First-principles data

Compound & Symmetry & observed & Functional & Bulk modulus [GPa] \\
\hline
CaZr2TeO8 & Cmmm & - & SevenNet-l3i5+D3(BJ) (machine-learned potential) & 169 \\
PdPt$_3$Si$_4$Zn$_2$ & No. 5 & - & PET-OMat-S (machine-learned potential) & 136 \\
SeZn & No. 194 & SeZn (F-43m): bulk modulus 64 GPa & DFT-PBEsol & 83 \\
KLiNaSb & No. 160 & - & DFT-PBEsol & 14 \\
YAgNiGe2 & I-4m2 & - & DFT-PBEsol & 115 \\
Au$_5$Cu$_2$Hg & No. 139 & - & MACE-MPA-0 (machine-learned potential) & 119 \\
Ca2PdO4 & Cmmm & - & DFT-PBEsol & 104 \\
SrLaPd2Sb2 & P-3m1 & - & vdW-DF & 59 \\
I$_3$SnTl & No. 148 & - & r2SCAN+rVV10 & 16 \\
Co$_2$MgSc$_3$ & No. 123 & - & PET-OMat-S (machine-learned potential) & 71 \\
Cu2In4SbPSe4 & C222 & - & BEEF-vdW & 46 \\
CN$_2$TiV$_2$ & No. 156 & - & DFT-HSE06 & 311 \\
W3Ru5 & P-6m2 & - & DFT-PBEsol & 329 \\
CKO$_3$ & No. 167 & - & HISS & 17 \\
AgGa$_3$ & No. 123 & - & DFT-PBEsol & 72 \\
AtBe$_2$P & No. 122 & - & PET-MAD-S 1.6+D3(BJ) (machine-learned potential) & 55 \\